formula  symmetry  case  method  remark  A_iso(²⁹Si) [MHz]  anisotropic part b of the silicon-29 hyperfine interaction (where A∥ = a + 2b) [MHz]
diamond cubic Si  Fd-3m  Au on Si's site next to interstitial C, charge 0, spin 3/2, about Cs symmetry, nucleus: Si with 4 Si at 2.32 to 2.36 Å, 3.39 Å from the atom with the most spin, mean of 2 alike  DD-PBE0 on HSE06 geometries  a state with opposed spins is lower; the ground state is unsure; the isotropic part lacks core polarization  -12.7  -3.15
4H-CSi  P6_3mc  interstitial O atom adjacent to an Al atom occupying a Si lattice site, 4H polytype, charge 0, spin 1/2, on the quasi-cubic site of Si, about Cs symmetry, nucleus: Si with 4 C at 1.87 to 1.89 Å, 4.48 Å from the atom with the most spin, mean of 2 alike  PBEsol on HSE06 geometries  the isotropic part lacks core polarization  -12.1  -1.59
β-N4Si3  P6_3/m  Si-site vacancy adjacent to a C atom occupying a Si lattice site, charge 0, spin 1, about C1 symmetry, nucleus: Si with 4 N at 1.70 to 1.84 Å, 3.02 Å from the atom with the most spin  HSE  the ground state is unsure; the isotropic part lacks core polarization  5.95  -0.66